[GGA-PBEsol] hexagonal ordered Zr₀.₅Ti₀.₅N (space group P-6m2) (remark: doubtful): ⟨v_F⟩ = 4.288 10⁵ m/s
[AM05] trigonal In₂NAs (space group P3m1) (remark: doubtful): ⟨v_F⟩ = 3.688 10⁵ m/s
[GGA-PBEsol] tetragonal PdIr (space group P4/mmm) (remark: doubtful): ⟨v_F⟩ = 3.878 10⁵ m/s
[r²SCAN] InAlNSb (space group P3m1) (remark: doubtful): ⟨v_F⟩ = 4.699 10⁵ m/s
[revPBE] hexagonal ordered TiSi₀.₅Ge₀.₅ (space group P-6m2): ⟨v_F⟩ = 3.141 10⁵ m/s
[GGA-PBEsol] hexagonal TaSi (space group P6₃/mmc) (remark: doubtful): ⟨v_F⟩ = 3.871 10⁵ m/s
[LDA] L10 CuNi: ⟨v_F⟩ = 2.978 10⁵ m/s
[LDA] Heusler Co2MnSi (space group Fm-3m) (remark: doubtful): ⟨v_F⟩ = 3.961 10⁵ m/s